First-principles data

Ta3Nb2TiC6 in P-1, neutral antisite Ti on the Ta sublattice (site 2 of 2), supercell size: 24 atoms, reference: pure elements
functional: r²SCAN
formation energy: -0.71 eV